Simulation summary

| Compound | Space group | Method | Result |
|---|---|---|---|
| BaMgF4 | Cmcm | r²SCAN | mean Bader basin volume (Ba) 23.3 Å³; mean Bader basin volume (Mg) 4.4 Å³; mean Bader basin volume (F) 14.4 Å³ |
| Na3Sn4Cl12 | Im-3, cubic | r2SCAN+rVV10 | field gradient Vzz (Cl) 11.8 ×10²¹ V/m²; field gradient's asymmetry (Cl) 0.39; quadrupole coupling size (Cl) 23.3 MHz; highest NQR line (Cl) 11.9 MHz |
| C18H22I2N2O7 | C2 | r2SCAN+rVV10 | nearest neighbours (H–O) 0.97 Å; nearest neighbours (H–N) 1.02 Å; nearest neighbours (C–H) 1.08 Å; nearest neighbours (C–O) 1.25 Å; nearest neighbours (C–C) 1.39 Å; nearest neighbours (C–I) 2.10 Å |
| Rh5PdPt6 | Immm | r²SCAN | elastic constant (C44) 118 GPa; elastic constant (C55) 125 GPa; elastic constant (C66) 123 GPa |